Computed values

Calculations on a single CuInP2S6-type layer of AgGaP2S6 (relaxed from a polar start) with HSE06 on r²SCAN+rVV10 geometries (remark: not checked against measurements; it has no polar well) yield an electric potential of the vacuum above relative to the vacuum below of 0.000 V. With rev-vdW-DF2, we obtain for a monolayer of SnSe2 atop a polar Al2Se3 monolayer isostructural with α-In2Se3 (1×1 on 1×1 cells, the polar layer strained to fit, the polar layer's dipole towards SnSe2, which lies on its fourfold side) (remark: not checked against measurements; rough, as the gap is nearly or fully closed) an electric potential of the vacuum above relative to the vacuum below of 1.325 V.